## hydrogen-passivated Si(100)-2×1 surface with one H bonded to each dimer Si atom, reaction Si-H* + GeBr4 → Si-GeBr3* + HBr (ligand exchange on a hydrogen-ended surface), 1.18 nm² cell
HSE06-D3(BJ)//r2SCAN+rVV10 with a ωB97M-V cluster correction results
remark: not checked against measurements
E_act (adsorbed reactants → TS): 1.75 eV
E(TS) − E(separated reactants): 1.18 eV
reverse activation energy relative to the adsorbed products: 1.73 eV
overall Ea (max. rise from any state to a later state, incl. desorption): 1.75 eV

## hydroxylated α-cristobalite SiO2(101) (single silanols, 4.9 OH/nm²), reaction O-H* + SnMe(NMe2)3 → O-SnMe(NMe2)2* + HNMe2 (first ligand exchange), 1.63 nm² cell
HSE06-D3(BJ)//r2SCAN+rVV10 results
remark: r2SCAN+rVV10 missed its lab check on barriers; a barrierless path may exist
E_act (adsorbed reactants → TS): 0.17 eV
E(TS) − E(separated reactants): -1.25 eV
reverse activation energy relative to the adsorbed products: 0.64 eV
overall Ea (max. rise from any state to a later state, incl. desorption): 0.43 eV

## fluorinated bixbyite In2O3(111), with 3.4 F per nm², ligand transfer F* + Al(C2H5)3 → C2H5* + AlF(C2H5)2, which hands C2H5 to a top In atom (originally bonded to 3 O and 3 F), 1.78 nm² cell
HSE06-D3(BJ)//r2SCAN+rVV10 results
remark: r2SCAN+rVV10 missed its lab check on barriers; a higher saddle may lie on the way; a lower path may exist; the barrier may be largely the molecule's release from another site; the reagent may bind far more strongly at the surface's O
E(TS) − E(adsorbed state): 1.30 eV
overall activation barrier including product desorption (maximum energy increase from any state to a subsequent one): 2.58 eV

## H-passivated Ge(111), reaction GaCH3(g) + H* → GaH(CH3)* (insertion in a surface bond) at a surface Ge atom, 1.25 nm² cell
RPBE//r2SCAN+rVV10 results
remark: not checked against measurements
barrier height referenced to the adsorbed state: 0.36 eV
apparent barrier referenced to separated reactants: 0.61 eV
barrier for the reverse reaction: 1.47 eV
max(Ej − Ei) over all states i and later states j of the reaction path: 0.61 eV

## LaF3(0001) facet, ligand transfer F* + ZrCl4 → Cl* + ZrFCl3, which hands Cl to a top La atom (originally bonded to 9 F), 1.33 nm² cell
HSE06-D3(BJ)//r2SCAN+rVV10 results
remark: r2SCAN+rVV10 missed its lab check on barriers; a higher saddle may lie on the way; a lower path may exist
E(TS) − E(adsorbed state): 0.49 eV
energy of the TS referenced to the separated reactants: -1.68 eV
reverse activation energy from the adsorbed products: 0.56 eV
overall activation barrier including product desorption (maximum energy increase from any state to a subsequent one): 1.81 eV

## fluorinated α-Al2O3(0001) with 15.3×10¹⁴ F/cm², ligand transfer F* + AlCl(CH3)2 → CH3* + AlFCl(CH3), which hands CH3 to a top Al atom (originally bonded to 3 O and 3 F; already with 2 CH3 in place of as many F), 1.37 nm² cell
ωB97M-V//r2SCAN+rVV10 results
remark: r2SCAN+rVV10 missed its lab check on barriers; a higher saddle may lie on the way; a lower path may exist; a surface atom is also pulled from its site; other bonds change too
E(TS) − E(adsorbed state): 1.10 eV
energy of the TS referenced to the separated reactants: 0.60 eV
reverse activation barrier relative to an intermediate: 0.19 eV
overall activation barrier including product desorption (maximum energy increase from any state to a subsequent one): 2.16 eV

## β-phase ZrF4(-111), ligand transfer F* + SnCl4 → Cl* + SnFCl3, which hands Cl to a top Zr atom (originally bonded to 6 F), 1.80 nm² cell
RPBE//r2SCAN+rVV10 results
remark: r2SCAN+rVV10 missed its lab check on barriers; a lower path may exist; the saddle may be that of another motion
E(TS) − E(adsorbed state): 0.82 eV
energy of the TS referenced to the separated reactants: 1.15 eV
reverse activation energy from the adsorbed products: -0.32 eV
overall activation barrier including product desorption (maximum energy increase from any state to a subsequent one): 1.47 eV

## otherwise clean AlN(10-10), reaction Ga(C2H5)3(g) + NH2* → NH(Ga(C2H5)2)* + C2H6(g) (exchange with a surface group; the two bonds swap partners) at a surface Al atom, a neighbouring N bears H, 1.23 nm² cell
HSE06-D3(BJ)//r2SCAN+rVV10 results
remark: not checked against measurements; crowded by its periodic images
barrier height referenced to the adsorbed state: 1.87 eV
apparent barrier referenced to separated reactants: -0.55 eV
reverse activation energy from the adsorbed products: 1.69 eV

## 2×1-reconstructed Si0.5Ge0.5(100) surface, one F per dimer atom, etch step (*Si)2(*SiF)GeF + HF(g) → (*Si)2GeF2 + *SiHF (HF breaking the Ge-Si dimer bond), at a site where one Ge atom starts bonded to F at 1.74, Si at 2.40, Si at 2.41, Si at 2.46 Å, 1.22 nm² cell
ωB97M-V//r2SCAN+rVV10 results
remark: r2SCAN+rVV10 missed its lab check on barriers; one random arrangement of the alloy
E(TS) − E(adsorbed state): 1.86 eV

## β-phase Si3N4 (0001) surface functionalized with NH2 at 6.0 groups/nm² and NH at 6.0 groups/nm², etch step (*N)2(*NH)SiH + HF(g) + H2O(g) → (*N)2(*NH)SiF + H2(g) + H2O(g) (HF replacing H, with H2O as the proton's relay), 1.50 nm² cell
r2SCAN+rVV10 results
remark: this method missed its lab check on barriers; a higher saddle may lie on the way
E_act (adsorbed reactants → TS): 2.02 eV

## glassy Zn2SiO4, reaction Si-O + NH3 → Si-NH2 + H-O of one molecule with one Si-O bond, at one 1.6 Å bond picked for a low transition state, with the attacked Si bonded to 4 O, and the leaving O to 1 Si and 1 Zn at an angle of 109° to the bond
r2SCAN on r2SCAN+rVV10 geometries results
remark: barely checked against measurements; a learned potential made the glass; other bonds change too; probably about 0.2 eV too low, to judge by coupled cluster on molecules; the search is unsure in glasses with a metal; includes the molecule's move from another atom, where it may react more easily; leaves out any barrier to the bond's final parting
E_act with respect to the molecule's most favorable state next to the bond: 1.11 eV

## unmodified (10-10) surface of B4-type (wurtzite) ZnO, etch step (*Br)2(*O)2(*OH)Zn → the surface without it + ZnBr2(g) (ZnBr2 leaving; once the site has reacted with 2 HBr), 1.34 nm² cell
rev-vdW-DF2//r2SCAN+rVV10 results
remark: not checked against measurements; it's only for a move to another site; the saddle may be that of another motion
activation energy: 1.40 eV
reverse activation energy from the adsorbed products: 1.27 eV
overall activation barrier including product desorption (maximum energy increase from any state to a subsequent one): 2.58 eV

## clean monoclinic HfO2(-111), reaction SiH4 → SiH3* + H* (dissociative adsorption), 1.31 nm² cell
RPBE//r2SCAN+rVV10 results
remark: r2SCAN+rVV10 missed its lab check on barriers; a higher saddle may lie on the way
E_act (adsorbed reactants → TS): 0.17 eV
E(TS) − E(separated reactants): 0.47 eV
activation energy of the backward reaction: 0.20 eV
overall barrier Eb (biggest climb from any state to a downstream state in the energy diagram): 0.47 eV

## hydroxylated ZrO2(-111) of the monoclinic phase, with 4.5 bridging OH groups per nm², reaction O-Zr(NEt2)3* + H2O → O-Zr(NEt2)2(OH)* + HNEt2 (co-reactant's ligand exchange; following O-H* + Zr(NEt2)4 → O-Zr(NEt2)3* + HNEt2; the grafted Zr is bonded to two O of the surface), 1.33 nm² cell
HSE06-D3(BJ)//r2SCAN+rVV10 results
remark: r2SCAN+rVV10 missed its lab check on barriers; the barrier may be largely the molecule's release from another site
E_act (adsorbed reactants → TS): 1.36 eV
E(TS) − E(separated reactants): 0.16 eV

## bare anatase TiO2(001), etch step CH3F(g) → CH3 (on 1 O) + F (on 1 Ti), with the surface's Ti-O parted (CH3F breaking its C-F bond), 1.28 nm² cell
HSE06-D3(BJ)//r2SCAN+rVV10 results
remark: not checked against measurements; a higher saddle may lie on the way; the saddle covers only a later part of the step; the surface is metastable, as it has a lower form
E(TS) − E(adsorbed state): 1.41 eV
energy of the TS referenced to the separated reactants: 0.66 eV

## bare Co(0001) facet, reaction Cu(acac)2 → Cu(acac)* + acac* (dissociative adsorption), 0.84 nm² cell
RPBE//r2SCAN+rVV10 results
remark: r2SCAN+rVV10 missed its lab check on barriers; a barrierless path may exist; a higher saddle may lie on the way; crowded by its periodic images; the saddle covers only a later part of the step
barrier height referenced to the adsorbed state: 0.05 eV
apparent barrier referenced to separated reactants: 0.72 eV
max(Ej − Ei) over all states i and later states j of the reaction path: 0.72 eV